Q: What does LAK ΔSCF on r2SCAN geometries give for a Zn atom (with a share of the trapped electrons; neighbours O at 1.93 and 1.97 Å; nearest metal Ga at 2.34 Å; 1.66 Å from the defect) at an O vacancy (charge 0; the missing O was bonded to 2 Ga and 3 Zn; nearest metals Zn at 1.7 Å, Ga at 1.7 Å, Ga at 2.3 Å, Zn at 2.4 Å and Zn at 2.5 Å) in low-density amorphous structure of InGaZnO4 at 5.53 grams per cubic centimetre (remark: not checked against measurements; a learned potential made the glass)?
A: The Zn 2p binding energy relative to the average for zinc in the defect-free film is 0.53 eV.

Task: estimate the HSE06 ΔSCF on r2SCAN geometries result for a Zn atom (with a share of the trapped electrons; neighbours O at 1.91, 1.92, 1.97 and 2.17 Å; nearest metal Zn at 2.74 Å; 2.82 Å from the defect) at an O vacancy (charge 0; the missing O was bonded to 4 Zn; nearest metals Zn at 1.5 Å, Zn at 1.8 Å, Zn at 1.9 Å, Zn at 2.8 Å and Zn at 3.3 Å) in amorphous 1:1:4 indium-gallium-zinc oxide (remark: not checked against measurements; a learned potential made the glass).
Answer: Zn 2p binding energy relative to the average for zinc in the defect-free film 0.15 eV

Q: What does HSE06 ΔSCF on r2SCAN geometries give for a metal with a share of the trapped electrons at an O vacancy (charge 0) in amorphous GaZnO_x (Ga/Zn = 1/2) (remark: not checked against measurements; a learned potential made the glass)?
A: The ΔEB(Zn 2p) relative to the Zn average in the defect-free film (mean of 4 sites where the atom is Zn) is -0.09 eV, the lowest shift in Zn 2p core-electron binding energy (ΔCEBE) among 4 zinc sites, measured from the zinc mean in the defect-free film is -0.42 eV, the Zn 2p core-level binding energy shift relative to the Zn average in the defect-free film (maximum over 4 sites where the atom is Zn) is 0.36 eV and the 1σ of the Zn 2p CLS (N = 4 sites with Zn as that atom) is 0.34 eV.

Q: What does HSE06 ΔSCF on r2SCAN geometries give for a Zn atom (neighbours O at 1.94, 1.94, 2.00 and 2.09 Å; nearest metal Zn at 2.79 Å) in amorphous 1:3:6 indium-gallium-zinc oxide (undefected host, quenched structure no. 3) (remark: not checked against measurements; a learned potential made the glass)?
A: The Zn 2p binding energy relative to the average for zinc in the defect-free film is 0.02 eV.